Simulation summary

According to DFT (r2SCAN), the (100) surface of Cd4ZnSeTe4 (space group I-4m2) (6.7 Å film) has an electron affinity of 3.81 eV.

According to WC, a two-dimensional crystal of AsSeCl has an electron affinity of 4.42 eV.

According to hybrid DFT (HSE06), a neutral vacancy on the Se sublattice (V_Se) (next to 1 In and 2 Sb) in a sheet of InSbSe3 (periodic cell with 20 atoms) has an electron affinity of 4.64 eV.

At the mTASK level, the (11-20) surface plane of potassium hexafluoroarsenate (space group R-3m) (15.0-Å-thick slab) shows an electron affinity of 1.71 eV.